DFT results

Task: estimate the B2GP-PLYP-D3(BJ)//ωB97X-D3(BJ) result for the gas-phase dissociative ionization e⁻ + SiMe(OMe)2 → Si(OMe)2 + CH3⁺ + 2 e⁻ (remark: not checked against measurements).
Answer: thermodynamic threshold (T = 0 K) 11.43 eV

Q: What does r2SCAN give for In-site Mg (MgIn) in c-In2O3 (energetically preferred configuration in each charge state) (remark: not checked against measurements)?
A: The lowest eigenvalue of the elastic dipole tensor in charge state -1, with the Fermi level at the VBM (positive for lattice expansion) is -4.7 eV, the elastic dipole P_mid (intermediate eigenvalue, positive for outward expansion of the crystal), charge -1, E_F = VBM is -4.7 eV and the P_1 in the -1 charge state for E_F = E_v (elastic dipole principal values ordered P_1 ≥ P_2 ≥ P_3, positive for dilatation of the crystal) is -4.1 eV.

Q: What does r2SCAN+rVV10 give for Ru (single atom) / free-standing pristine 1L 1T-PtS2 (remark: not checked against measurements; may not be converged; a trap on the path costs more to leave; assumes that the spin changes freely)?
A: The energy barrier for passing through the monolayer from the landing site is 1.45 eV.

Q: What does HSE06 on r2SCAN geometries give for an O atom (bonded to 2 In and 1 Zn; 2.52 Å from the defect) at interstitial H (charge -1; as a hydroxyl; nearest metals Zn at 2.5 Å, In at 2.7 Å, Zn at 2.7 Å, Ga at 3.0 Å and Zn at 3.2 Å) in amorphous InGaZnO4 of low density (5.24 g/cm³) (remark: such values missed their lab check; a learned potential made the glass; metals trap two of the electrons, and in HSE06 such forms are almost never as stable as charge +1; includes a lasting rearrangement of the glass)?
A: The ¹⁷O QCC (C_Q) is 5.16 MHz.

Q: What does HSE06 on r2SCAN geometries give for bulk GaAs (F-43m) in which B substitutes for 6.25% of the Ga (N_B = 1.4×10²¹ cm⁻³) (neutral dopants in a periodic supercell, undoped r2SCAN lattice parameters, without SOC) (remark: not checked against measurements)?
A: The conduction valley offset ΔE_L from the band edge (undoped host) is 0.414 eV and the conduction valley shift (E_L − E_c)_doped − (E_L − E_c)_undoped is 0.041 eV.

Q: What does r2SCAN molecular dynamics give for the recoil ejection of SiCl from the surface of Si(100)-(2×1) with Cl-saturated dimers (1 Cl on each dimer Si) (individual trajectory after a 9.525 eV surface-normal kick toward the vacuum on SiCl as a whole, linked to the slab by 3 Si–Si bonds, its Si located 1.94 Å below the uppermost atom, 1.18 nm² cell at 0 K)?
A: The Δr_max of the slab atoms as the ejected SiCl comes clear is 1.08 Å.

Q: What does HSE06 (partly with r2SCAN force constants) + T-matrix and Boltzmann transport give for Nb on Mg's site in MgO (Fm-3m) (neutral, 3 unpaired electrons) (remark: the same calculation in r2SCAN missed its lab check; leaves out scattering by the defect's spin or reorientation)?
A: The κ_ph (T = 300 K, n_def = 1 × 10¹⁷ cm⁻³) is 54.8 W/(m K), the lattice thermal conductivity κ_L (300 K, 1e18 defects/cm³) is 54.6 W/(m K), the lattice thermal conductivity at 300 K for a defect concentration of 1 × 10¹⁹ cm⁻³ is 52.4 W/(m K), the phononic thermal conductivity at 300 K with 1 × 10²⁰ defects per cubic centimeter is 41.2 W/(m K) and the κ_ph (T = 300 K, n_def = 1 × 10²¹ cm⁻³) is 20.2 W/(m K).

Q: What does scalar-relativistic r2SCAN give for a free pair of neutral manganese and zirconium atoms (lowest state found, head-on (180° c.m. scattering), c.m. energies) (remark: not checked against measurements)?
A: The minimum interatomic separation R_min in a collision at 300 eV is 0.796 Å, the minimum interatomic separation R_min in a collision at 1000 eV is 0.586 Å and the minimum interatomic separation R_min in a collision at 3000 eV is 0.4058 Å.